Calculated properties

Crystal; Symmetry; Theory; Remark; ΔE_mix vs. Pmmm Ba4SSe3 and Pmmm Sr4SSe3 [meV atom⁻¹]
orthorhombic BaSr3SSe3; Pmmm, orthorhombic; PBEsol+SOC; doubtful: it includes the strain energy of another functional's geometry; 14.01